DFT results

[HSE12] MgY2Ni4Si3 (space group P-4m2), +1.5% biaxial strain in (110), no Poisson relaxation: density of states within about 0.2 eV of the Fermi level = 0.332 states/eV per atom
[PBEsol+SOC] MnIr2Al4 (space group R-3m): density of states within about 0.2 eV of the Fermi level = 0.346 states/eV per atom, largest spin moment on one atom = 2.984 μB, largest orbital moment on one atom, in size = 0.051 μB
[LDA] CrIr3 (space group P63/mmc), uniaxially strained by +1.5% along [0001]: density of states within about 0.2 eV of the Fermi level = 0.848 states/eV per atom, largest spin moment on one atom = 0.000 μB
[v2-sregTM] HfZrIr2Co2In2 (space group P-4m2), -2.4% biaxial strain in the (001) plane: density of states within about 0.2 eV of the Fermi level = 0.319 states/eV per atom, spin polarisation near the Fermi level = 88.82 %, largest spin moment on one atom = 1.156 μB